First-principles data

CaPbS2 (R-3m); r²SCAN+rVV10; crystal density 5.24 g/cm3; ΔE vs. competing phases 23 meV/atom; cohesive energy per atom 4.42 eV per atom
SrAu2(SO4)4 (C2/c); r²SCAN+rVV10; min. optical phonon freq. 26 cm-1; wavenumber of the highest vibrational mode at the Brillouin zone center with TO–LO splitting 1375 cm-1; total hyperbolic bandwidth 325 cm-1; frequency of the softest polar mode 127 cm-1
orthorhombic CsICl2 (Pnma); r²SCAN+rVV10; magnetic moment per atom 0.00 μ_B/atom
LaRuSn (Pnma); DFT-r2SCAN; mean atomic volume 23.3 Å³ per atom